{"formula": "PtFe", "sg": "Pm-3m", "xc": "DFT-r2SCAN", "remark": "not the ground state", "average DOS within approximately ±0.2 eV of the Fermi level [states/eV per atom]": 1.097, "average electron speed at the Fermi level [10⁵ m/s]": 3.755, "spin polarization around the Fermi energy [%]": -72.22, "largest atomic spin magnetic moment [Bohr magnetons]": 3.287, "expt.": "PtFe (chemically ordered): ordered moment = 2.8 μB (for Fe, neutron diffraction)"}
{"formula": "Ta2V2CN3", "sg": "P3m1", "case": "on the lattice of Ta2Nb2CN3", "xc": "DFT-PBE", "average DOS within approximately ±0.2 eV of the Fermi level [states/eV per atom]": 0.458}
{"formula": "SrMnIn2", "sg": "P4/nmm", "case": "cell parameters taken from SrMnBi2", "xc": "DFT-PBE", "average DOS within approximately ±0.2 eV of the Fermi level [states/eV per atom]": 0.934, "largest atomic spin magnetic moment [Bohr magnetons]": 3.515}
{"formula": "RuNiGe2", "sg": "P4/mmm", "case": "[110]–[001] shear strain: +5.4%", "xc": "DFT-PBE", "average DOS within approximately ±0.2 eV of the Fermi level [states/eV per atom]": 0.541, "average electron speed at the Fermi level [10⁵ m/s]": 3.970, "energy difference ΔE with respect to the unstrained lattice [meV/atom]": 3.717, "shear stress [GPa]": 1.767}
{"formula": "Nb", "case": "pressure: 6 GPa", "xc": "DFT-PBEsol", "average DOS within approximately ±0.2 eV of the Fermi level [states/eV per atom]": 1.413, "average electron speed at the Fermi level [10⁵ m/s]": 5.963, "melting point [K]": 2882, "expt.": "Nb (bcc, Im-3m) at ambient pressure: melting point = 2469 °C"}
{"formula": "LaCu", "sg": "Pm-3m", "case": "cell parameters taken from LaAg", "xc": "DFT (LDA)", "average DOS within approximately ±0.2 eV of the Fermi level [states/eV per atom]": 1.054, "average electron speed at the Fermi level [10⁵ m/s]": 4.439}
{"formula": "hcp Mg", "sg": "P63/mmc", "xc": "DFT-PBE", "average DOS within approximately ±0.2 eV of the Fermi level [states/eV per atom]": 0.384, "average electron speed at the Fermi level [10⁵ m/s]": 9.973}
{"formula": "WCo2", "sg": "P-3m1", "case": "on the lattice of FeCo2", "xc": "PW91", "average DOS within approximately ±0.2 eV of the Fermi level [states/eV per atom]": 1.085, "average electron speed at the Fermi level [10⁵ m/s]": 3.368}
{"formula": "ZrTi2N3", "sg": "I4/mmm", "case": "-4.5% uniaxial strain along [100]", "xc": "DFT (LDA)", "average DOS within approximately ±0.2 eV of the Fermi level [states/eV per atom]": 0.371}
{"formula": "Fe7Co", "sg": "Im-3m", "xc": "LAK", "average DOS within approximately ±0.2 eV of the Fermi level [states/eV per atom]": 0.710, "spin polarization around the Fermi energy [%]": -69.67, "largest atomic spin magnetic moment [Bohr magnetons]": 2.942}
{"formula": "CoAl3", "sg": "Pm-3m", "case": "[111] axis strained uniaxially by -2.4%", "xc": "DFT-PBEsol", "average DOS within approximately ±0.2 eV of the Fermi level [states/eV per atom]": 0.372, "energy difference ΔE with respect to the unstrained lattice [meV/atom]": 4.801, "uniaxial tensile stress (negative in compression) [GPa]": -4.978}
{"formula": "NbTa2C3", "sg": "P-3m1", "xc": "PBEsol+SOC", "average DOS within approximately ±0.2 eV of the Fermi level [states/eV per atom]": 0.330}
{"formula": "PtPdSi2", "sg": "Pmn21", "xc": "PW91", "average DOS within approximately ±0.2 eV of the Fermi level [states/eV per atom]": 0.233}
{"formula": "AuIn2", "sg": "Fm-3m", "xc": "DFT-r2SCAN", "average DOS within approximately ±0.2 eV of the Fermi level [states/eV per atom]": 0.331, "average electron speed at the Fermi level [10⁵ m/s]": 12.09}
{"formula": "TiNi2Cu", "sg": "Fm-3m", "xc": "DFT-PBEsol", "average DOS within approximately ±0.2 eV of the Fermi level [states/eV per atom]": 0.918, "average electron speed at the Fermi level [10⁵ m/s]": 3.325}
{"formula": "PdAuIn8", "sg": "C222", "xc": "DFT-r2SCAN", "average DOS within approximately ±0.2 eV of the Fermi level [states/eV per atom]": 0.419}
{"formula": "Sr2ZrNbO6", "sg": "P4/mmm", "xc": "LAK", "average DOS within approximately ±0.2 eV of the Fermi level [states/eV per atom]": 0.236}
{"formula": "Ni", "sg": "Fm-3m", "xc": "DFT (LDA)", "average DOS within approximately ±0.2 eV of the Fermi level [states/eV per atom]": 1.624, "average electron speed at the Fermi level [10⁵ m/s]": 2.899, "spin polarization around the Fermi energy [%]": -78.02, "largest atomic spin magnetic moment [Bohr magnetons]": 0.616, "expt.": "ordered moment = 0.6 μB (fcc, for Ni, 0 K, neutron diffraction)"}
{"formula": "SrN2", "sg": "I4/mmm", "xc": "AM05", "average DOS within approximately ±0.2 eV of the Fermi level [states/eV per atom]": 0.521, "average electron speed at the Fermi level [10⁵ m/s]": 5.043}
{"formula": "Sr2TiRuO6", "sg": "P4/mmm", "case": "cell parameters taken from Sr2HfRuO6", "xc": "DFT-PBE", "average DOS within approximately ±0.2 eV of the Fermi level [states/eV per atom]": 0.266, "spin polarization around the Fermi energy [%]": -47.78, "largest atomic spin magnetic moment [Bohr magnetons]": 1.357}
{"formula": "GaAlNP", "sg": "Pmm2", "case": "[100] axis strained uniaxially by -0.75%", "xc": "DFT-PBE", "remark": "doubtful", "average DOS within approximately ±0.2 eV of the Fermi level [states/eV per atom]": 0.047}
{"formula": "FeB-type TiSi", "sg": "Pnma", "case": "-0.75% biaxial strain in the (001) plane", "xc": "optB88-vdW", "average DOS within approximately ±0.2 eV of the Fermi level [states/eV per atom]": 0.318}
{"formula": "Mo2Pd2NiSi4", "sg": "P3m1", "xc": "DFT-PBE", "average DOS within approximately ±0.2 eV of the Fermi level [states/eV per atom]": 0.491}
{"formula": "B2 TaW", "xc": "DFT-r2SCAN", "average DOS within approximately ±0.2 eV of the Fermi level [states/eV per atom]": 0.727, "average electron speed at the Fermi level [10⁵ m/s]": 6.791}